{"compound": "PbCuO2", "space_group": "#129", "method": "r2SCAN+rVV10", "volume [Å³/atom]": 14}
{"compound": "RbMnI3", "space_group": "#9", "method": "DFT (r2SCAN)", "volume [Å³/atom]": 48}
{"compound": "Ge3O4F4", "space_group": "#14", "method": "r2SCAN+rVV10", "energy of formation [eV/atom]": -2.2}
{"compound": "MnTaF8", "space_group": "C2", "method": "r2SCAN+U+rVV10", "energy of formation [eV/atom]": -3.1}
{"compound": "Mg3NiO4", "space_group": "#221", "system": "element: Ni", "method": "PBEsol+U+V (U and V by linear response)", "largest moment of an atom by PBEsol+U+V [μB]": 1.65}
{"compound": "ZrB (zirconium monoboride)", "space_group": "#47", "method": "DFT-PBE", "density [g/cm³]": 6.28, "energy above competing phases [meV/atom]": 46, "cohesive energy [eV/atom]": 6.94, "states at Fermi level [per eV per atom]": 0.43, "experiment": "ZrB (NaCl type, Fm-3m): density 6.7 g/cm³ (X-ray)"}
{"compound": "Fe2ZnGaAl4", "space_group": "#65", "method": "DFT (r2SCAN)", "volume [Å³/atom]": 15}
{"compound": "Nd2O2Te (neodymium oxytelluride)", "space_group": "#139", "method": "DFT-PBE", "remark": "4f moments left out", "net moment [μB/atom]": 0.0}